Simulation summary

Calculations on orthorhombic In3BiPAs3 (space group Amm2) with DFT (PBE) yield a volume of 31.0 Å³/atom.